First-principles data

| compound | system | functional | remark | result |
|---|---|---|---|---|
| H adsorbed on clean Ni(110), coverage 11.8 nm⁻² | reaction 1/2 H2(g) → H(surface), 0.68 nm² cell | RPBE//r²SCAN+rVV10 | r2SCAN+rVV10 missed its lab check; its electronic state is in doubt | mean ΔE_rxn from zero up to this coverage -0.25 eV; mean energy change of the reaction on going from 8.8 nm⁻² to this coverage -0.31 eV |
| monoclinic HfO2 with 6.9 S-for-O substitutions per nm² on its originally clean (-111) facet | reaction O(surface) + H2S(g) → S(surface) + H2O(g), 1.31 nm² cell | (RPA+rSE)@PBEsol//r²SCAN+rVV10 | not checked against measurements; a rebuilt layer, which a real surface needn't reach; rSE may overbind here | mean ΔE_rxn from zero up to this coverage 0.47 eV |
| initially bare Al(111), after adsorbing 21.8 H per nm² | reaction 1/2 H2(g) → H(surface), 0.83 nm² cell | RPBE//r²SCAN+rVV10 | r2SCAN+rVV10 missed its lab check; a rebuilt layer, which a real surface needn't reach | mean ΔE_rxn from zero up to this coverage 0.19 eV; mean energy change of the reaction on going from 14.5 nm⁻² to this coverage 0.17 eV |
| F-covered TiN(100) at a coverage of 16.8 F atoms/nm², starting from the clean surface | reaction F(g) → F(surface), 0.71 nm² cell | r²SCAN+rVV10 | not checked against measurements; a rebuilt layer, which a real surface needn't reach; the slab may be too thin | mean ΔE_rxn from zero up to this coverage -4.88 eV |
| F-covered GaN(10-10) at a coverage of 6.1 F atoms/nm², starting from the clean surface | reaction 1/2 F2(g) → F(surface), 0.99 nm² cell | RPBE//r²SCAN+rVV10 | not checked against measurements; a rebuilt layer, which a real surface needn't reach | mean ΔE_rxn from zero up to this coverage -2.92 eV; mean energy change of the reaction on going from 2.0 nm⁻² to this coverage -3.11 eV |
| initially bare Cu(110), after adsorbing 22.3 H per nm² | reaction H(g) → H(surface), 0.72 nm² cell | r²SCAN+rVV10 | this method missed its lab check | mean ΔE_rxn from zero up to this coverage -2.45 eV |
| initially adsorbate-free monoclinic ZrO2(-111) after uptake of 0.8 HCl per nm² | reaction HCl(g) → HCl(surface, split or whole), 1.33 nm² cell | rev-vdW-DF2//r²SCAN+rVV10 | not checked against measurements | mean ΔE_rxn from zero up to this coverage -1.88 eV |
| monolayer MoS2, after adsorbing 5.7 F per nm² | reaction HF(g) → F(surface) + 1/2 H2(g), 1.40 nm² cell | rev-vdW-DF2//r²SCAN+rVV10 | not checked against measurements; a rebuilt layer, which a real surface needn't reach; its electronic state is in doubt | mean ΔE_rxn from zero up to this coverage 0.92 eV |
| initially bare Ru(0001), after adsorbing 4.0 S per nm² | reaction S(g) → S(surface), 0.76 nm² cell | rev-vdW-DF2//r²SCAN+rVV10 | r2SCAN+rVV10 missed its lab check | mean ΔE_rxn from zero up to this coverage -5.91 eV |
| Si0.5Ge0.5(100)-2×1 with one H per dimer atom, post-replacement of 4.9 H/nm² with Cl | reaction H(surface) + HCl(g) → Cl(surface) + H2(g), 1.23 nm² cell | RPBE//r²SCAN+rVV10 | r2SCAN+rVV10 missed its lab check on metals; one random arrangement of the alloy | mean ΔE_rxn from zero up to this coverage -0.57 eV; mean energy change of the reaction on going from 3.3 nm⁻² to this coverage -0.38 eV |
| initially bare wurtzite ZnO(10-10), after replacing 0.7 O per nm² by 2 F each | reaction O(surface) + 2 HF(g) → 2 F(surface) + H2O(g), 1.34 nm² cell | rev-vdW-DF2//r²SCAN+rVV10 | not checked against measurements | mean ΔE_rxn from zero up to this coverage -1.46 eV |
| O/Ge(100), coverage 0.8 O nm⁻², adsorbed on the clean p(2×2) buckled-dimer reconstruction | reaction 1/2 O2(g) → O(surface), 1.28 nm² cell | r²SCAN+rVV10 | this method missed its lab check on metals; a rebuilt layer, which a real surface needn't reach | mean ΔE_rxn from zero up to this coverage -2.50 eV |
| I-covered NiAl(110) at a coverage of 13.0 I atoms/nm², starting from the clean surface | reaction HI(g) → I(surface) + 1/2 H2(g), 0.92 nm² cell | r²SCAN+rVV10 | this method missed its lab check; a rebuilt layer, which a real surface needn't reach | mean ΔE_rxn from zero up to this coverage -0.89 eV |
| surface formed by adsorbing 6.6 HF per nm² on hydroxylated MgO(111) with 13.1 bridging OH groups per nm² | reaction HF(g) → HF(surface, split or whole), 0.92 nm² cell | r²SCAN+rVV10 | not checked against measurements; a rebuilt layer, which a real surface needn't reach | mean ΔE_rxn from zero up to this coverage -1.49 eV; mean energy change of the reaction on going from 4.4 nm⁻² to this coverage -1.36 eV |
| rearranged form of amorphous Al2O3 with OH, after replacing 1.8 OH per nm² by F | reaction OH(surface) + 1/2 F2(g) → F(surface) + 1/2 O2(g) + 1/2 H2(g), 1.11 nm² cell | RPBE//r²SCAN+rVV10 | not checked against measurements; one patch of a glass that a learned potential made | mean ΔE_rxn from zero up to this coverage -0.91 eV |
| initially clean, siloxane-terminated α-quartz SiO2(0001) surface after adsorption of 2.8 HBr molecules per nm² | reaction HBr(g) → HBr(surface, split or whole), 1.44 nm² cell | HSE06//r²SCAN+rVV10 | not checked against measurements; a rebuilt layer, which a real surface needn't reach | mean ΔE_rxn from zero up to this coverage -0.46 eV; mean energy change of the reaction on going from 1.4 nm⁻² to this coverage -0.29 eV |
| Br-covered RuAl(110) at a coverage of 12.0 Br atoms/nm², starting from the clean surface | reaction 1/2 Br2(g) → Br(surface), 1.00 nm² cell | RPBE//r²SCAN+rVV10 | r2SCAN+rVV10 missed its lab check; a rebuilt layer, which a real surface needn't reach; r2SCAN+rVV10's magnetism here may be an artefact | mean ΔE_rxn from zero up to this coverage -1.12 eV; mean energy change of the reaction on going from 8.0 nm⁻² to this coverage -0.52 eV |
| surface of amorphous InGaZnO4, initially clean, with HCl adsorbed at an areal density of 7.7 nm⁻² | reaction HCl(g) → HCl(surface, split or whole), 1.16 nm² cell | rev-vdW-DF2//r²SCAN+rVV10 | not checked against measurements; a rebuilt layer, which a real surface needn't reach; one patch of a glass that a learned potential made | mean ΔE_rxn from zero up to this coverage -1.55 eV; mean energy change of the reaction on going from 6.0 nm⁻² to this coverage -0.95 eV |
| β-Si3N4(0001) with 6.0 OH and 6.0 NH per nm², after Cl-for-OH exchange at 6.0 per nm² | reaction OH(surface) + 1/2 Cl2(g) → Cl(surface) + 1/2 O2(g) + 1/2 H2(g), 1.50 nm² cell | HSE06//r²SCAN+rVV10 | not checked against measurements; the starting surface has a lower form | mean ΔE_rxn from zero up to this coverage 1.91 eV |
| Cl adsorbed on clean Ag(100), coverage 12.0 nm⁻² | reaction 1/2 Cl2(g) → Cl(surface), 1.33 nm² cell | RPBE//r²SCAN+rVV10 | r2SCAN+rVV10 missed its lab check; a rebuilt layer, which a real surface needn't reach | mean ΔE_rxn from zero up to this coverage -0.99 eV; mean energy change of the reaction on going from 9.0 nm⁻² to this coverage -0.80 eV |
| N adsorbed on clean Mo(100), coverage 10.1 nm⁻² | reaction NH3(g) → N(surface) + 3/2 H2(g), 0.79 nm² cell | RPBE//r²SCAN+rVV10 | r2SCAN+rVV10 missed its lab check; a rebuilt layer, which a real surface needn't reach; r2SCAN+rVV10's magnetism here may be an artefact | mean ΔE_rxn from zero up to this coverage -0.73 eV |
| initially clean diamond(100)-(2×1) with symmetric dimers after adsorption of 23.7 F atoms per nm² | reaction F(g) → F(surface), 1.01 nm² cell | HSE06//r²SCAN+rVV10 | r2SCAN+rVV10 missed its lab check on metals; a rebuilt layer, which a real surface needn't reach; r2SCAN+rVV10's magnetism here may be an artefact | mean ΔE_rxn from zero up to this coverage -3.80 eV |
| Si(100) 2×1 with both atoms of every dimer bearing one H, and I in place of 0.8 H per nm² | reaction H(surface) + 1/2 I2(g) → I(surface) + 1/2 H2(g), 1.18 nm² cell | r²SCAN+rVV10 | this method missed its lab check on metals | mean ΔE_rxn from zero up to this coverage -1.01 eV |
| OH-covered anatase TiO2(001) with 4.7 nm⁻² on-top OH, after one-for-one Cl-for-OH exchange of 3.1 OH nm⁻² | reaction OH(surface) + HCl(g) → Cl(surface) + H2O(g), 1.28 nm² cell | HSE06//r²SCAN+rVV10 | not checked against measurements | mean ΔE_rxn from zero up to this coverage 0.01 eV; mean energy change of the reaction on going from 1.6 nm⁻² to this coverage 0.06 eV |
| F-covered InP(110) at a coverage of 4.1 F atoms/nm², starting from the clean surface | reaction 1/2 F2(g) → F(surface), 1.47 nm² cell | RPBE//r²SCAN+rVV10 | r2SCAN+rVV10 missed its lab check on metals; a rebuilt layer, which a real surface needn't reach | mean ΔE_rxn from zero up to this coverage -3.03 eV; mean energy change of the reaction on going from 2.7 nm⁻² to this coverage -2.83 eV |
| surface-fluorinated rutile SnO2(110) with F in terminal (4.7 nm⁻²) and bridging (4.7 nm⁻²) sites, plus 2 F in place of each of 4.7 O atoms per nm² | reaction O(surface) + F2(g) → 2 F(surface) + 1/2 O2(g), 1.29 nm² cell | HSE06//r²SCAN+rVV10 | not checked against measurements; a rebuilt layer, which a real surface needn't reach; sensitive to the slab's thickness | mean ΔE_rxn from zero up to this coverage -3.39 eV |
| cubic TaN(100) + 2.6 Cl/nm² (adsorbed on the bare surface) | reaction 1/2 Cl2(g) → Cl(surface), 0.77 nm² cell | rev-vdW-DF2//r²SCAN+rVV10 | not checked against measurements; the starting surface has a lower form | mean ΔE_rxn from zero up to this coverage -2.77 eV; mean energy change of the reaction on going from 1.3 nm⁻² to this coverage -2.72 eV |
| hydroxylated β-Ga2O3(010) (5.8 terminal and 5.8 bridging OH/nm²) after adsorption of 4.4 HCl/nm² | reaction HCl(g) → HCl(surface, split or whole), 1.37 nm² cell | RPBE//r²SCAN+rVV10 | not checked against measurements | mean ΔE_rxn from zero up to this coverage -0.47 eV; mean energy change of the reaction on going from 2.9 nm⁻² to this coverage -0.12 eV |
| I adsorbed on clean Ir(111), coverage 1.3 nm⁻² | reaction I(g) → I(surface), 0.76 nm² cell | r²SCAN+rVV10 | this method missed its lab check | mean ΔE_rxn from zero up to this coverage -3.33 eV |
| Cl-covered AlN(10-10) at a coverage of 2.2 Cl atoms/nm², starting from the clean surface | reaction 1/2 Cl2(g) → Cl(surface), 0.93 nm² cell | rev-vdW-DF2//r²SCAN+rVV10 | not checked against measurements | mean ΔE_rxn from zero up to this coverage -1.72 eV |